DFT results

Si(100)-2×1:H, with a single H on every dimer atom, reaction Si-H* + MoO2Cl2 → Si-(MoO2Cl2·H)*, A = 1.18 nm², P = 10 Pa
functional: transition-state theory on optB88-vdW//r2SCAN+rVV10
remark: r2SCAN+rVV10 missed its lab check on sticking probabilities; a lower, reacted state exists; with estimated vibrations
Arrhenius activation energy of the surface reaction starting from the adsorbed state at 250 °C: 0.67 eV
log k (base 10, k in s⁻¹) for the surface reaction from the adsorbed state at 250 °C: 5.5
common logarithm of the rate coefficient for the reverse process (per second) at 250 °C: 5.0
log10 of the site-normalized forward reaction rate in s⁻¹ at 250 °C, treating the reaction as irreversible: -2.8